compound, method, remark, ΔE_diss(0 K) [eV]
gas-phase dissociation AlH2(SiMe3)⁺ → AlH(SiMe3) + H⁺, ωB97M-V//ωB97X-D3(BJ), not checked against measurements, 9.03